RuNi2Si6 (I4/mmm) / r2SCAN+rVV10 / average volume per atom: 13.5 Å³ per atom